compound & system & method & remark & result \\
\hline
aqueous cleavage of the Si-N bond of Si(NH$_2$)$_2$F-N(SiH$_3$)$_2$ (a cluster model of silicon nitride) by the HO$_2$⁻ anion with its O-O bond intact & associative pathway, 3 additional explicit waters, etchant concentration 1 mol/L & PBE0-D3(BJ)/SMD//B3LYP-D4 & this method missed its lab check & Int3 adduct free energy vs. free reactants (25 °C) -29.9 kJ/mol; relative Gibbs energy of TS4 (hydrogen transfer, 25 °C, separated reactants taken as zero) -10.8 kJ/mol; ΔG(INT4) vs. separated reactants (adduct, 25 °C) -7.1 kJ/mol; relative Gibbs free energy of TS5 vs. separated reactants (Si–N cleavage with H transfer, 25 °C) 43.9 kJ/mol; Gibbs energy ΔG of the post-reactive complex relative to the reactants at infinite separation (25 °C) -25.8 kJ/mol \\
the aqueous cleavage of the Si-O bond of Si(NH2)3-OSiH3 (a cluster model of silicon oxynitride) by H2F3⁻ & 3 further explicit waters, etchant at 1 mol/L, associative path & ωB97M-V/SMD//B3LYP-D4 & this method missed its lab check & Int3 adduct free energy vs. free reactants (25 °C) -53.0 kJ/mol; free energy of the fourth transition state (Si–O bond breaking with hydrogen transfer) with respect to the isolated reactants at 25 °C -6.2 kJ/mol; Gibbs energy ΔG of the post-reactive complex relative to the reactants at infinite separation (25 °C) -46.0 kJ/mol \\
reaction of the F⁻ anion with SiF$_3$–NHSi(CH$_3$)$_3$ (model compound for SiCN) that cleaves the Si–N linkage in water & associative pathway, 3 additional explicit waters, etchant concentration 1 mol/L & LC-ωPBE-D3(BJ)/SMD//B3LYP-D4 & this method missed its lab check & Int3 adduct free energy vs. free reactants (25 °C) -42.4 kJ/mol; ΔG‡ of TS4 (Si–N bond scission) measured from the separated reactants at 25 °C -10.0 kJ/mol; Gibbs energy ΔG of the post-reactive complex relative to the reactants at infinite separation (25 °C) -34.4 kJ/mol \\
the aqueous oxidation of the Al-P bond of Al(OH)2(H2O)-PH2 (a cluster model of AlP) by H2O2 & 3 further explicit waters, etchant at 1 mol/L, multistep oxidation & PBE0-D3(BJ)/SMD//B3LYP-D4 & this method missed its lab check; includes the metal's uptake of water; the metal may hold too few waters & Gibbs free energy at 25 °C of the 3rd intermediate (bond uncleaved, newly coordinated non-aqua ligand on the metal) minus that of the isolated reactants -41.0 kJ/mol; Gibbs energy of the fourth transition state relative to the separated reactants (P-O forms, Al-P breaks, O-O breaks and H transfer, 25 °C) 14.2 kJ/mol; Gibbs energy ΔG of the post-reactive complex relative to the reactants at infinite separation (25 °C) -419.4 kJ/mol \\
splitting of the Si–N linkage of Si(NHSiH$_3$)(NH$_2$)$_2$-NHSiH$_3$ (a molecular model of silicon nitride) by a pair of HF molecules in aqueous media & 3 more waters included explicitly, 1 mol dm⁻³ etchant with its components already associated, proceeds associatively & LC-ωPBE-D3(BJ)/SMD//B3LYP-D4 & this method missed its lab check & Int3 adduct free energy vs. free reactants (25 °C) -96.0 kJ/mol; relative Gibbs energy of TS4 (hydrogen transfer, 25 °C, separated reactants taken as zero) -61.9 kJ/mol; ΔG(INT4) vs. separated reactants (adduct, 25 °C) -60.8 kJ/mol; TS5 Gibbs free energy w.r.t. reactants at infinite separation (H transfer, 25 °C) -60.4 kJ/mol; ΔG of the fifth intermediate (adduct) vs. separated reactants at 25 °C -64.3 kJ/mol; Gibbs free energy of TS6 (Si-N bond cleavage) relative to the separated reactants at 25 °C -45.0 kJ/mol \\
the aqueous cleavage of the Ti-O bond of TiF3-OTi(OH)3 (a cluster model of TiO2) by HF2⁻ & 3 further explicit waters, etchant at 1 mol/L, a path on which the metal first binds the new group & ωB97M-V/SMD//B3LYP-D4 & this method missed its lab check; includes the metal's uptake of water; the metal may hold too few waters; forms with a further bridge, which can be much lower, were left out & Gibbs free energy at 25 °C of the 3rd intermediate (bond uncleaved, newly coordinated non-aqua ligand on the metal) minus that of the isolated reactants -99.3 kJ/mol \\
H$_3$O⁺-assisted Si–O scission of Si(NH$_2$)$_2$(OH)-OSiH$_3$ (SiON cluster model) by H$_3$PO$_4$ in water & 3 more waters included explicitly, 1 mol dm⁻³ etchant with its components already associated, proceeds associatively & LC-ωPBE-D3(BJ)/SMD//B3LYP-D4 & this method missed its lab check & Int3 adduct free energy vs. free reactants (25 °C) -26.8 kJ/mol; ΔG(INT4) vs. separated reactants (adduct, 25 °C) -90.2 kJ/mol; Gibbs energy of the fifth transition state relative to the separated reactants (Si-O forms, 25 °C) -58.3 kJ/mol; ΔG of the fifth intermediate (adduct) vs. separated reactants at 25 °C -84.7 kJ/mol; G$_{rel}$ of intermediate 6 (adduct, 25 °C, zero at isolated reactants) -83.6 kJ/mol; Gibbs free energy of intermediate 7 (adduct) relative to the separated reactants at 25 °C -68.7 kJ/mol \\